DFT results

ZnTl2I4 [P2_1, #4] was studied in PET-OMAD-S (machine-learned potential), where its heat of formation equals -0.72 eV/atom. Within optB86b-vdW, SnHfS2Se2 [Pm, #6] (remark: doubtful: it includes the strain energy of another functional's geometry) is found to have a heat of formation of -0.95 eV/atom.